Simulation summary

DFT-r2SCAN gives NiSbAs (Pmn2₁, #31) a volume of 18.6 Å³ per atom.
DFT-HSE06 predicts that a neutral Ga vacancy in Ti2Ga (I4/mmm) (27-atom cell) has a density of states within about 0.4 eV of the Fermi level of 0.324 states/eV per atom.
DFT-PBEsol predicts that a cobalt-on-chromium substitution (Co_Cr) (site 2 of 3) in Cr₂Se₃ (chromium(III) selenide) (P3̄1c, #163) (1 of 16 replaced) has a density of states within about 0.4 eV of the Fermi level of 0.425 states/eV per atom, a spin polarisation near the Fermi level of 62.06 %, a net spin moment of the cell of 44.99 μB and a largest spin moment on one atom of 2.955 μB.
SevenNet-l3i5 (machine-learned potential) gives a neutral vacancy on the silver sublattice (V_Ag) (site 4 of 4) in Ag₄Al₃ (R3m, #160) (28-atom simulation cell, Al-rich chemical potentials) a formation energy of 0.62 eV.